Calculations on Mn4GaC2As (P-6m2) with DFT (PBEsol) yield a reflectance at 589 nm of 51.93 %, a refractive index at 589 nm of 3.656, a refractive index at 193 nm of 1.505 and an extinction coefficient at 193 nm of 2.639.